Simulation summary

## KLaZr2O6 [I-42m], +1.6% biaxial strain in the (001) plane
PBEsol results
calculated band gap: 3.43 eV

## A-type La$_{2}$O$_{3}$, (0001)-plane biaxial strain: +1%
r2SCAN results
calculated band gap: 4.16 eV
measured: unstrained La2O3 (P-3m1): band gap = 5.5 eV

## BaIr$_{6}$ScSi$_{4}$ [P6/mmm]
PBE results
calculated band gap: 0.00 eV

## wolframite-type O$_{4}$ScTa [P2/c]
RPBE results
calculated band gap: 4.11 eV

## GaAl3S4 [I-42m], at 2.5 GPa
AM05 results
calculated band gap: 0.00 eV

## Mg$_{2}$Pb [Fm-3m]
HSE06 results
remark: doubtful: the gap is so narrow that the bands may be crossed or inverted
calculated band gap: 0.14 eV

## cubic perovskite O$_{3}$PbTi
PBE results
calculated band gap: 1.61 eV

## BiGa$_{2}$LuO$_{6}$ [P4/mmm], constrained to the LuBiAl$_{2}$O$_{6}$ lattice
PBE results
remark: doubtful: a control may not isolate what it is meant to, or may not be quite as described
calculated band gap: 2.46 eV